First-principles data

Crystal	System	Method	Remark	O 1s XPS binding energy shift (initial-state approximation) referenced to the mean of all O sites in the defect-free film [eV]	Initial-state contribution to the O 1s binding energy shift, referenced to the same atom with no defect present [eV]
InGaZnO₄ in the amorphous state	O atom (bonded to 2 In and 1 Ga; 2.73 Å from the defect) at interstitial H (charge -1; as H on metal; nearest metals In at 1.9 Å, In at 2.0 Å, Ga at 3.2 Å, Ga at 3.3 Å and Ga at 3.4 Å)	DFT (r2SCAN)	not checked against measurements; a learned potential made the glass; usually not the lowest form at this charge; includes a lasting rearrangement of the glass; without the cell's charged background, about 0.2 eV higher per unit of positive charge; with the core hole its sign may differ	0.05	-0.14